First-principles data

With r²SCAN+rVV10, we obtain for the band of the O-H stretch of weakly hydrogen-bonded OH bonded to Si (the lower in wavenumber of 2 such; one mode per cell) at the reacting site after the step Sn-O-H* + HfCl4 → Sn-O-HfCl3* + HCl (earlier: SnCl4 binds at O-H and loses Cl as HCl, then H2O replaces the grafted group's Cl with OH, releasing HCl (three times)) on hydroxylated (101) face of α-cristobalite SiO2 with 4.9 OH nm⁻² present as single silanols (cell area 1.6 nm²) (remark: such values missed their lab check in r2SCAN+rVV10; the product may have lower forms; rough for a hydrogen-bonded group) a band position with Morse anharmonic correction of 3497 1/cm.